{"compound": "ordered Ge0.5Si0.5O2", "space_group": "Cmmm", "system": "biaxial ε∥ = +2.4%, (001) plane", "method": "PBEsol", "V/N [Å3/atom]": 8.9}
{"compound": "Al2CaSi2", "space_group": "P-3m1", "system": "biaxial ε∥ = +1%, (0001) plane", "method": "PBE", "out-of-plane strain ε⊥ for the (0001) orientation [%]": -0.601}
{"compound": "VWHfC3", "space_group": "P-3m1", "system": "at 15 gigapascals", "method": "MACE-MPA-0 (machine-learned potential)", "remark": "without LO-TO splitting", "highest-frequency Γ mode without LO–TO splitting [1/cm]": 687}
{"compound": "Fe3MnB4", "space_group": "Pm", "method": "MACE-MPA-0 (machine-learned potential)", "B0 [GPa]": 221}
{"compound": "Ni", "space_group": "Fm-3m", "method": "LDA", "density of states within about 0.2 eV of the Fermi energy [states/eV per atom]": 1.609, "mean magnitude of the group velocity on the Fermi surface [10⁵ m/s]": 2.949, "spin polarization P close to the Fermi level [%]": -79.08, "polycrystalline shear modulus in the Voigt-Reuss-Hill approximation [GPa]": 108.8, "E_Hill [GPa]": 285.3, "elastic stiffness coefficient c11 [GPa]": 337.8, "lab value": "shear modulus = 76 GPa (fcc), Young's modulus = 199.5 GPa (fcc), C11 = 246.5 GPa (cubic, single crystal, 298 K)"}
{"compound": "ZnAgBe4", "space_group": "F-43m", "method": "r2SCAN+D3(BJ)", "calculated energy gap [eV]": 0.00}
{"compound": "ordered Sc0.25In0.75N", "space_group": "Pm-3m", "system": "biaxial ε∥ = -1.5%, (001) plane", "method": "PBE", "remark": "without LO-TO splitting", "highest-frequency Γ mode without LO–TO splitting [1/cm]": 505}
{"compound": "Ta2Li16N8O", "space_group": "R-3", "system": "biaxial ε∥ = +0.75%, (0001) plane", "method": "PBE", "hole eff. mass (directional harmonic avg.) [m_0]": 2.872, "strain energy per atom [meV per atom]": 0.415, "mean biaxial stress (tension positive) [GPa]": 1.145}
{"compound": "ordered Mg0.5Zn0.5O", "space_group": "Pmn2_1", "method": "PBE", "lowest q = 0 optical phonon frequency ν_opt (minus sign if imaginary) [1/cm]": 78.19}
{"compound": "NbHfCaLiO6", "space_group": "F-43m", "method": "PBEsol", "V/N [Å3/atom]": 12.8}
{"compound": "RuZnP2", "space_group": "R3m", "method": "PET-OMat-S (machine-learned potential)", "V/N [Å3/atom]": 19.1}
{"compound": "ordered Hg0.5Zn0.5Se", "space_group": "P3m1", "system": "+1.2% uniaxial deformation along [1-100]", "method": "PW91", "V/N [Å3/atom]": 27.5}